DFT results

Crystal	Symmetry	System	Theory	Remark	Result
MoP	P-6m2	free-standing 0.84 nm thick (10-10) film, 6 atomic layers, unlike faces with the top one P-terminated, with 9.7 F atoms/nm² adsorbed in an ordered layer on the top face, 300 K, current along [0001]	PBEsol + non-self-consistent spin-orbit coupling on rescaled r2SCAN geometries	not checked against measurements	ballistic conductance per width (Fermi level shifted by -0.2 eV) 7.72 G₀/nm; ballistic conductance per width (Fermi level shifted by -0.1 eV) 8.17 G₀/nm; ballistic conductance per width (Fermi level shifted by +0.1 eV) 7.61 G₀/nm; ballistic conductance per width (Fermi level shifted by +0.2 eV) 6.08 G₀/nm
Al	Fm-3m	free-standing 2.99 nm thick (111) film, 13 atomic layers, 300 K, current along [10-1]	r²SCAN	not checked against measurements	ballistic conductance per width (Fermi level shifted by -0.2 eV) 45.2 G₀/nm; ballistic conductance per width (Fermi level shifted by -0.1 eV) 42.7 G₀/nm; ballistic conductance per width (Fermi level shifted by +0.1 eV) 44.1 G₀/nm; ballistic conductance per width (Fermi level shifted by +0.2 eV) 46.1 G₀/nm
molybdenum disilicide	#139	free-standing (001) nanofilm (thickness 1.17 nm), 9-atomic-layer slab, both surfaces Si-terminated, unrelaxed spacing of 1.29 Å to the subsurface Mo layer, ordered F adlayer (9.7 atoms/nm²) on the top surface, T = 300 K, transport along [110]	PBEsol on rescaled r2SCAN geometries	not checked against measurements	ballistic conductance per width (Fermi level shifted by -0.2 eV) 5.84 G₀/nm; ballistic conductance per width (Fermi level shifted by -0.1 eV) 5.32 G₀/nm; ballistic conductance per width (Fermi level shifted by +0.1 eV) 6.23 G₀/nm; ballistic conductance per width (Fermi level shifted by +0.2 eV) 6.26 G₀/nm
cobalt monosilicide	#198	free-standing (100) nanofilm (thickness 0.66 nm), 12 atomic planes, top and bottom Co/Si-terminated and truncated 0.87 Å above the next Co/Si plane, ordered N adatoms on the top face at a coverage of 5.2 nm⁻², 300 K, in-plane transport along the better-conducting <100> axis	r²SCAN	not checked against measurements; magnetic here, unlike the bulk, perhaps spuriously; functionals differ widely on its moments	ballistic conductance per width (Fermi level shifted by -0.2 eV) 2.52 G₀/nm; ballistic conductance per width (Fermi level shifted by -0.1 eV) 2.43 G₀/nm; ballistic conductance per width (Fermi level shifted by +0.1 eV) 2.25 G₀/nm; ballistic conductance per width (Fermi level shifted by +0.2 eV) 2.61 G₀/nm
gold	#225	free-standing (111) nanofilm (thickness 1.43 nm), at 300 K, for charge transport in the [1-21] direction in a slab of 6 atomic planes	PBEsol on rescaled r2SCAN geometries	not checked against measurements	ballistic conductance per width (Fermi level shifted by -0.2 eV) 15.2 G₀/nm; ballistic conductance per width (Fermi level shifted by -0.1 eV) 15.4 G₀/nm; ballistic conductance per width (Fermi level shifted by +0.1 eV) 15.9 G₀/nm; ballistic conductance per width (Fermi level shifted by +0.2 eV) 16.2 G₀/nm
RuAl	Pm-3m	free-standing 1.81 nm thick (111) film, 21 atomic layers, both faces Al-terminated, 300 K, current along [1-21]	PBEsol + non-self-consistent spin-orbit coupling on rescaled r2SCAN geometries	not checked against measurements	ballistic conductance per width 17.9 G₀/nm; ballistic conductance per cross-sectional area 0.769 ×10¹⁵ S/m²; ratio to the bulk's ballistic conductance per area 0.574; ratio to the bulk's conductivity (at the same constant relaxation time) 0.315
NiAl	Pm-3m	free-standing 1.73 nm thick (111) film, 21 atomic layers, both faces Al-terminated, 300 K, current along [1-21]	PBEsol on rescaled r2SCAN geometries	not checked against measurements	ballistic conductance per width 16.2 G₀/nm; ballistic conductance per cross-sectional area 0.722 ×10¹⁵ S/m²; ratio to the bulk's ballistic conductance per area 0.688; ratio to the bulk's conductivity (at the same constant relaxation time) 0.601
Rh	Fm-3m	free-standing 1.14 nm thick (100) film, 6 atomic layers, with 6.9 F atoms/nm² adsorbed in an ordered layer on the top face, 300 K, current along [001]	RPBE on rescaled r2SCAN geometries	not checked against measurements	ballistic conductance per width (Fermi level shifted by -0.2 eV) 21.9 G₀/nm; ballistic conductance per width (Fermi level shifted by -0.1 eV) 21.3 G₀/nm; ballistic conductance per width (Fermi level shifted by +0.1 eV) 20.1 G₀/nm; ballistic conductance per width (Fermi level shifted by +0.2 eV) 20.2 G₀/nm
Ir	Fm-3m	free-standing 0.22 nm thick (111) film, 1 atomic layer, 300 K, current along [10-1]	RPBE on rescaled r2SCAN geometries	not checked against measurements; the relaxation wasn't fully converged	ballistic conductance per width 9.64 G₀/nm; ballistic conductance per cross-sectional area 3.33 ×10¹⁵ S/m²; ratio to the bulk's ballistic conductance per area 1.67; ratio to the bulk's conductivity (at the same constant relaxation time) 1.69; share of the ballistic conductance in the majority spin channel 32 %
silver	#225	free-standing (111) nanofilm (thickness 1.9 nm), at 300 K, for charge transport in the [10-1] direction in a slab of 8 atomic planes	PBEsol + non-self-consistent spin-orbit coupling on rescaled r2SCAN geometries	not checked against measurements	ballistic conductance per width 22.4 G₀/nm; ballistic conductance per cross-sectional area 0.926 ×10¹⁵ S/m²; ratio to the bulk's ballistic conductance per area 1.00; ratio to the bulk's conductivity (at the same constant relaxation time) 0.947
cobalt disilicide	#225	free-standing (111) nanofilm (thickness 1.23 nm), 12-atomic-layer slab, both surfaces Si-terminated, unrelaxed spacing of 0.77 Å to the subsurface Co layer, ordered F adlayer (8.2 atoms/nm²) on the top surface, T = 300 K, transport along [10-1]	r²SCAN	not checked against measurements	ballistic conductance per width (Fermi level shifted by -0.2 eV) 12.0 G₀/nm; ballistic conductance per width (Fermi level shifted by -0.1 eV) 12.1 G₀/nm; ballistic conductance per width (Fermi level shifted by +0.1 eV) 9.96 G₀/nm; ballistic conductance per width (Fermi level shifted by +0.2 eV) 8.72 G₀/nm
ZrN	Fm-3m	free-standing 0.92 nm thick (100) film, 4 atomic layers, 300 K, current along [001]	r²SCAN	not checked against measurements	ballistic conductance per width 11.2 G₀/nm; ballistic conductance per cross-sectional area 0.947 ×10¹⁵ S/m²; ratio to the bulk's ballistic conductance per area 0.902; ratio to the bulk's conductivity (at the same constant relaxation time) 0.767